hybrid DFT (HSE06) run on KSeO₂H in P2₁/m, #11 finished: elastic-constant Debye temperature TD = 204.9 K
hybrid DFT (HSE06) run on zirconium palladium silicide ZrPdSi in P6̄m2, #187 finished: elastic-constant Debye temperature TD = 409.1 K
DFT (r2SCAN) run on strontium calcium phosphide SrCa₂P₂ in P3̄m1, #164 finished: elastic-constant Debye temperature TD = 332.6 K
PET-OMAD-S (machine-learned potential) run on NaAlSTe in I2₁2₁2₁, #24 finished: elastic-constant Debye temperature TD = 219.7 K
DFT (PBEsol) run on TiWMo2Si8 in Pmmm finished: elastic-constant Debye temperature TD = 695.5 K
hybrid DFT (HSE06) run on Ti2TaNi in P4/mmm finished: elastic-constant Debye temperature TD = 381.0 K
DFT (PBEsol) run on W-Pt-Ag compound W₂PtAg in Amm2, #38 finished: elastic-constant Debye temperature TD = 298.7 K
DFT (PBEsol) run on zirconium niobium ruthenium nitride Zr₂NbRuN₄ in Pmm2, #25 finished: elastic-constant Debye temperature TD = 448.4 K